Calculated properties

When an O atom (bonded to 3 Ga at 1.86 to 1.90 Å) in amorphous Ga2O3 (defect-free, quenched sample 1) is calculated with LAK on r2SCAN geometries (remark: such values missed their lab check; a learned potential made the glass), the ¹⁷O C_Q is 5.96 MHz.
When an O atom (bonded to 2 Ga and 2 Zn at 1.90 to 2.05 Å) in a-InGaZnO (In:Ga:Zn = 3:2:1) (defect-free, quenched sample 2) is calculated with r2SCAN (remark: such values missed their lab check; a learned potential made the glass), the ¹⁷O C_Q is 2.59 MHz and the η$_Q$ is 0.31.
When an O atom (bonded to 1 Ga and 2 Zn; 1.80 Å from the defect) at interstitial H (charge +1; as a hydroxyl; nearest metals Ga at 2.5 Å, Zn at 2.6 Å, Zn at 2.7 Å, In at 2.7 Å and Zn at 3.1 Å) in am-InGaZnO$_4$ is calculated with LAK on r2SCAN geometries (remark: such values missed their lab check; a learned potential made the glass), the ¹⁷O C_Q is -2.24 MHz.
When an O atom (bonded to 2 Ga and 1 Zn; 3.09 Å from the defect) at an O vacancy (charge 0; the missing O was bonded to 1 In and 2 Ga; nearest metals Ga at 1.4 Å, Ga at 1.7 Å, In at 2.3 Å, Ga at 3.5 Å and Zn at 3.6 Å) in a-InGaZnO (In:Ga:Zn = 2:3:1) is calculated with HSE06 on r2SCAN geometries (remark: such values missed their lab check; a learned potential made the glass), the ¹⁷O C_Q is 6.65 MHz.
We ran HSE06 on r2SCAN geometries on an O atom (bonded to 1 In, 1 Ga and 1 Zn; 1.69 Å from the defect) at interstitial H (charge -1; as a hydroxyl; nearest metals Zn at 2.4 Å, In at 2.7 Å, Ga at 2.7 Å, Zn at 2.7 Å and In at 2.8 Å) in amorphous In-Ga-Zn oxide (In:Ga:Zn = 1:3:2) (remark: such values missed their lab check; a learned potential made the glass; metals trap two of the electrons, and in HSE06 such forms are almost never as stable as charge +1; includes a lasting rearrangement of the glass; the sign means little, as η is near 1) and found that its ¹⁷O C_Q is 4.46 MHz.
When an O atom (bonded to 1 In and 3 Zn; 2.92 Å from the defect) at an O vacancy (charge 0; the missing O was bonded to 1 In, 1 Ga and 1 Zn; nearest metals Zn at 1.7 Å, In at 1.8 Å, Ga at 2.4 Å, Zn at 2.9 Å and In at 3.2 Å) in a-InGaZnO (In:Ga:Zn = 2:1:2) is calculated with HSE06 on r2SCAN geometries (remark: such values missed their lab check; a learned potential made the glass), the ¹⁷O C_Q is -2.47 MHz.
When an O atom (bonded to 2 Ga and 1 Zn; 3.81 Å from the defect) at interstitial H (charge -1; as H on metal; nearest metals Ga at 1.5 Å, Zn at 1.7 Å, Ga at 2.9 Å, Ga at 3.3 Å and Ga at 3.4 Å) in a-InGaZnO (In:Ga:Zn = 1:4:1) is calculated with LAK on r2SCAN geometries (remark: such values missed their lab check; a learned potential made the glass; usually not the lowest form at this charge), the ¹⁷O C_Q is 4.81 MHz.
We ran r2SCAN on an O atom (bonded to 2 Ga and 1 Zn; 2.72 Å from the defect) at an O vacancy holding two H (charge +2; as one H on metal and a hydroxyl; the missing O was bonded to 1 Ga and 3 Zn; nearest metals Ga at 1.9 Å, Zn at 1.9 Å, Zn at 2.1 Å, Zn at 2.8 Å and Zn at 3.3 Å) in amorphous Ga-Zn oxide (Ga:Zn = 1:2) (remark: such values missed their lab check; a learned potential made the glass) and found that its ¹⁷O C_Q is 4.93 MHz and its η$_Q$ is 0.89.
We ran HSE06 on r2SCAN geometries on an O atom (bonded to 1 Ga and 3 Zn; 2.85 Å from the defect) at interstitial H (charge -1; as H on metal; nearest metals Ga at 1.6 Å, Zn at 2.6 Å, Zn at 2.9 Å, Zn at 3.0 Å and Zn at 3.0 Å) in a-InGaZnO (In:Ga:Zn = 1:1:4) (remark: such values missed their lab check; a learned potential made the glass; usually not the lowest form at this charge) and found that its ¹⁷O C_Q is 3.61 MHz.
We ran LAK on r2SCAN geometries on an O atom (bonded to 4 Zn; 2.79 Å from the defect) at an O vacancy holding two H (charge 0; as two H on metals; the missing O was bonded to 4 Zn; nearest metals Zn at 1.7 Å, Zn at 1.8 Å, Zn at 2.8 Å, Zn at 2.9 Å and Zn at 3.7 Å) in gallium zinc oxide (amorphous, 1 Ga per 5 Zn) (remark: such values missed their lab check; a learned potential made the glass) and found that its ¹⁷O C_Q is 2.21 MHz.
We ran LAK on r2SCAN geometries on an O atom (bonded to 4 In; 3.26 Å from the defect) at interstitial H (charge -1; as a hydroxyl; nearest metals Ga at 2.5 Å, In at 2.6 Å, In at 2.9 Å, Ga at 3.0 Å and In at 3.1 Å) in indium gallium oxide (amorphous, 3 In per 1 Ga) (remark: such values missed their lab check; a learned potential made the glass; metals trap two of the electrons, and in HSE06 such forms are almost never as stable as charge +1) and found that its ¹⁷O C_Q is -3.03 MHz.
We ran LAK on r2SCAN geometries on an O atom (bonded to 1 In, 1 Ga and 2 Zn; 2.61 Å from the defect) at an O vacancy holding two H (charge +2; as one H on metal and a hydroxyl; the missing O was bonded to 1 Ga and 3 Zn; nearest metals Ga at 1.8 Å, Zn at 2.1 Å, Zn at 2.3 Å, Zn at 2.8 Å and Zn at 3.3 Å) in amorphous In-Ga-Zn oxide (In:Ga:Zn = 1:3:6) (remark: such values missed their lab check; a learned potential made the glass; the structure isn't a minimum in HSE06; the sign means little, as η is near 1) and found that its ¹⁷O C_Q is -2.55 MHz.
When an O atom (bonded to 2 In, 1 Ga and 1 Zn; to 1 In, 1 Ga and 2 Zn without the defect; 3.08 Å from the defect) at an O vacancy (charge +2; the missing O was bonded to 2 In and 1 Ga; nearest metals In at 2.2 Å, In at 2.5 Å, Ga at 3.0 Å, Ga at 3.1 Å and In at 3.3 Å) in a-InGaZnO (In:Ga:Zn = 3:1:2) is calculated with LAK on r2SCAN geometries (remark: such values missed their lab check; a learned potential made the glass; includes a lasting rearrangement of the glass), the ¹⁷O C_Q is -1.66 MHz.
When an O atom (bonded to 3 In and 1 Zn at 2.04 to 2.22 Å) in indium zinc oxide (amorphous, 1 In per 1 Zn) (defect-free, quenched sample 3) is calculated with r2SCAN (remark: such values missed their lab check; a learned potential made the glass), the ¹⁷O C_Q is -2.05 MHz and the η$_Q$ is 0.44.
We ran HSE06 on r2SCAN geometries on an O atom (bonded to 2 In and 2 Zn; 3.78 Å from the defect) at an O vacancy (charge 0; the missing O was bonded to 1 In and 3 Zn; nearest metals In at 1.7 Å, Zn at 1.8 Å, Zn at 1.9 Å, Zn at 2.3 Å and Zn at 3.4 Å) in indium zinc oxide (amorphous, 1 In per 3 Zn) (remark: such values missed their lab check; a learned potential made the glass) and found that its ¹⁷O C_Q is -1.97 MHz.
We ran LAK on r2SCAN geometries on an O atom (bonded to 1 In and 3 Zn; 3.28 Å from the defect) at an O vacancy (charge +2; the missing O was bonded to 2 In and 2 Zn; nearest metals In at 2.2 Å, Zn at 2.3 Å, Zn at 2.4 Å, In at 2.6 Å and Zn at 3.4 Å) in indium zinc oxide (amorphous, 1 In per 2 Zn) (remark: such values missed their lab check; a learned potential made the glass; includes a lasting rearrangement of the glass) and found that its ¹⁷O C_Q is -2.08 MHz.